First-principles data

Formula; Space group; Case; Functional; Remark; Formation energy [eV/atom]
NbTe2; P63/mmc; sheet, 1 layer; r²SCAN; doubtful: it includes the strain energy of another functional's geometry; -0.48
CaHg3Mg2O6; No. 12; -; r²SCAN; -; -1.75
Ga6LaNi2Pt2; No. 38; -; HSE; -; -0.73
MgLa6Sn; P4/mmm; -; r²SCAN; -; -0.29